Q: What does GW (G₀W₀@PBE) give for Ti$_2$N$_2$O (No. 36)?
A: The calculated band gap is 3.42 eV.

Task: estimate the r²SCAN result for Cu$_2$SnGeO$_6$ (No. 146) (under 4 GPa pressure).
Answer: calculated band gap 0.00 eV